Simulation summary

| compound | symmetry | case | theory | remark | result |
|---|---|---|---|---|---|
| Ca2Ni3 | P-3m1 | - | PBEsol+DMFT | - | max. long-lived d moment (PM state) 0.162 Bohr magnetons; max. d-shell μ_inst 0.986 Bohr magnetons; m*/m_band 1.581 |
| Mn2CoB2 | Cmmm | - | PBEsol+DMFT | - | max. long-lived d moment (PM state) 1.732 Bohr magnetons; max. d-shell μ_inst 2.516 Bohr magnetons |
| YScNi4Ga2 | P-6m2 | - | PBEsol+DMFT | - | max. long-lived d moment (PM state) 0.047 Bohr magnetons; max. d-shell μ_inst 0.990 Bohr magnetons; m*/m_band 1.153 |
| WMoO4 | Cmmm | -0.75% uniaxial strain along [001] | PBEsol+DMFT | - | max. long-lived d moment (PM state) 0.204 Bohr magnetons; max. d-shell μ_inst 1.678 Bohr magnetons; m*/m_band 1.167 |
| TaFe2Ni | P4/mmm | at 2.5 GPa | PBEsol+DMFT | - | max. long-lived d moment (PM state) 0.847 Bohr magnetons; max. d-shell μ_inst 1.917 Bohr magnetons; m*/m_band 2.096 |
| Mo6IrPt | Pm-3 | - | PBEsol+DMFT | - | max. long-lived d moment (PM state) 0.158 Bohr magnetons; max. d-shell μ_inst 1.776 Bohr magnetons; m*/m_band 1.121 |
| BaLaCuO4 | I4mm | - | PBEsol+DMFT | - | max. long-lived d moment (PM state) 0.175 Bohr magnetons; max. d-shell μ_inst 0.936 Bohr magnetons; m*/m_band 1.372 |
| B2 RhAl | - | -1% uniaxial strain along [110] | PBEsol+DMFT | - | max. long-lived d moment (PM state) 0.023 Bohr magnetons; max. d-shell μ_inst 1.119 Bohr magnetons; m*/m_band 1.072 |
| TiSiTaC3 | Imm2 | - | PBEsol+DMFT | - | max. long-lived d moment (PM state) 0.071 Bohr magnetons; max. d-shell μ_inst 1.498 Bohr magnetons; m*/m_band 1.034 |
| NbGa3 | I4/mmm | - | PBEsol+DMFT | - | max. long-lived d moment (PM state) 0.078 Bohr magnetons; max. d-shell μ_inst 1.713 Bohr magnetons; m*/m_band 1.087 |
| V | Im-3m | - | PBEsol+DMFT | - | max. long-lived d moment (PM state) 0.336 Bohr magnetons; max. d-shell μ_inst 1.932 Bohr magnetons; m*/m_band 1.357 |
| CoAl7 | P2/m | - | PBEsol+DMFT | - | max. long-lived d moment (PM state) 0.177 Bohr magnetons; max. d-shell μ_inst 1.380 Bohr magnetons; m*/m_band 1.152 |
| PtCo3Si4 | R3 | - | PBEsol+DMFT | - | max. long-lived d moment (PM state) 0.095 Bohr magnetons; max. d-shell μ_inst 1.321 Bohr magnetons; m*/m_band 1.222 |
| Mo2WB6 | R-3m | - | PBEsol+DMFT | - | max. long-lived d moment (PM state) 0.107 Bohr magnetons; max. d-shell μ_inst 1.738 Bohr magnetons; m*/m_band 1.074 |
| 1T-VSe2 | - | +1.5% shear strain between [1-100] and [11-20] | PBEsol+DMFT | - | max. long-lived d moment (PM state) 0.632 Bohr magnetons; max. d-shell μ_inst 1.929 Bohr magnetons; m*/m_band 1.608 |
| Mn2C | I4/mcm | - | PBEsol+DMFT | - | max. long-lived d moment (PM state) 1.060 Bohr magnetons; max. d-shell μ_inst 2.273 Bohr magnetons; m*/m_band 2.349 |
| V4CrFe | P4/mmm | - | PBEsol+DMFT | - | max. long-lived d moment (PM state) 0.225 Bohr magnetons; max. d-shell μ_inst 1.927 Bohr magnetons; m*/m_band 1.280 |
| HfV4 | C2/m | - | PBEsol+DMFT | - | max. long-lived d moment (PM state) 0.391 Bohr magnetons; max. d-shell μ_inst 1.952 Bohr magnetons; m*/m_band 1.337 |
| MnZnSe2 | R-3m | - | PBEsol+DMFT | not the ground state | max. long-lived d moment (PM state) 4.751 Bohr magnetons; max. d-shell μ_inst 4.777 Bohr magnetons |
| CoAuSn4 | P4/mmm | - | PBEsol+DMFT | - | max. long-lived d moment (PM state) 0.155 Bohr magnetons; max. d-shell μ_inst 1.363 Bohr magnetons; m*/m_band 1.196 |
| RuZn2Ga | P63/mmc | - | PBEsol+DMFT | - | max. long-lived d moment (PM state) 0.068 Bohr magnetons; max. d-shell μ_inst 1.359 Bohr magnetons; m*/m_band 1.091 |
| TiSiC2 | R3m | - | PBEsol+DMFT | - | max. long-lived d moment (PM state) 0.025 Bohr magnetons; max. d-shell μ_inst 1.463 Bohr magnetons |
| VTaGe4 | C2/m | at 20 GPa | PBEsol+DMFT | - | max. long-lived d moment (PM state) 0.127 Bohr magnetons; max. d-shell μ_inst 1.849 Bohr magnetons; m*/m_band 1.112 |
| Ba2FeAgO6 | Fm-3m | - | PBEsol+DMFT | not the ground state | max. long-lived d moment (PM state) 3.145 Bohr magnetons; max. d-shell μ_inst 3.381 Bohr magnetons |